Simulation summary

r2SCAN+rVV10 run on substrate-free HfO2 film 8 cation layers thick, cut parallel to the (112) plane of the tetragonal P42/nmc crystal, H2O adsorbed on both surfaces at 1 per 36 Å² each, indexed to lattice parameters 3.6, 3.6 and 5.2 Å (remark: not checked against measurements; it may have no barrier to the lower form; sensitive to the arrangement of H; only metastable) finished: vertical distance from cation layer 1 to cation layer 2, counted from the face where the vacuum level is higher = 1.654 Å, vertical distance from cation layer 2 to cation layer 3, counted from the face where the vacuum level is higher = 1.868 Å, vertical distance from cation layer 3 to cation layer 4, counted from the face where the vacuum level is higher = 1.813 Å, vertical distance from cation layer 4 to cation layer 5, counted from the face where the vacuum level is higher = 1.797 Å, vertical distance from cation layer 5 to cation layer 6, counted from the face where the vacuum level is higher = 1.815 Å, vertical distance from cation layer 6 to cation layer 7, counted from the face where the vacuum level is higher = 1.872 Å
harmonic transition-state theory on RPBE//rev-vdW-DF2 run on reaction Ni(CH2CHCH2)(Cp)* → Ni(CH2CHCH2)* + (Cp)* on Ni(111) (remark: the saddle is mainly another motion than the bond's breaking; the reactant is unbound in this method, so this means little) finished: log10 of the forward rate constant in s⁻¹ at 200 °C = 4.9, log10 of the forward rate constant in s⁻¹ at 300 °C = 6.1, log10 of the forward rate constant in s⁻¹ at 400 °C = 7.0
r2SCAN+rVV10 run on amorphous WO3 with 4.1 OH/nm² (model of the native oxide on W), tricarbonyl(trimethylenemethane)ruthenium adsorbed, slab cell with a surface area of 1.46 nm² (remark: not checked against measurements; one patch of a glass that a learned potential made) finished: adsorption energy for molecular (undissociated) adsorption, negative if favorable = -0.72 eV
HSE06 at r2SCAN's lattice run on diamond cubic Si (space group Fd-3m), Ge on Si's site next to interstitial O, charge 0, C1 but nearly Cs symmetry, local vibrational mode: the 2nd highest of 2, mostly of atoms other than the defect's O finished: harmonic vibrational frequency (64-site supercell, single k-point) = 635 cm^-1
HSE06 run on tetragonal TiPbO3 (space group P4mm), Ta_i (remark: the guest may have taken a host atom's site; this charge state isn't settled) finished: minimum Ta–O interatomic distance in charge state +5 = 1.83 Å, minimum Ta–O interatomic distance in charge state +4 = 1.83 Å, minimum Ta–O interatomic distance in charge state +3 = 1.82 Å, minimum Ta–O interatomic distance in charge state +2 = 1.82 Å, minimum Ta–O interatomic distance in charge state +1 = 1.81 Å
r2SCAN-D4//ωB97X-D3(BJ) run on gaseous As(OEt)2, name: diethoxoarsenic (remark: not checked against measurements) finished: vertical ionization potential = 7.62 eV, adiabatic ionisation potential (AIP) = 6.72 eV, E(neutral) − E(anion) with both at the neutral equilibrium geometry = 0.56 eV, AEA = 0.90 eV, vertical detachment energy of the anion = 1.13 eV
HSE06 on r2SCAN geometries run on a-In–Ga–Zn–O with cation ratio In:Ga:Zn = 5:1:6, Zn atom (bonded to 4 O; to 5 O without the defect; 2.57 Å from the defect) at an O vacancy (charge +2; the missing O was bonded to 2 In and 2 Zn; nearest metals Zn at 1.9 Å, In at 2.2 Å, In at 2.3 Å, Zn at 2.6 Å and Ga at 3.2 Å) (remark: such values missed their lab check; a learned potential made the glass) finished: C_Q(⁶⁷Zn) = 25.4 MHz
rev-vdW-DF2 run on substitutional Zn impurity at a lattice site 2.2 Å beneath the (110) surface of Nb (remark: this method missed its lab check on pure metals) finished: reaction energy ΔE for host + Zn(s) → Zn-substituted host + Nb(s) = 0.38 eV, segregation energy ΔE_seg referenced to a like site 4.6 Å beneath the surface (negative values favour this site) = 0.36 eV